Calculated properties

Crystal	Space group	Case	Method	Surface energy [J/m²]
(11-20) ordered Cd0.75Zn0.25Se0.5Te0.5 surface	P3m1	6.7-Å-thick slab	PET-OMat-S+D3(BJ) (machine-learned potential)	0.3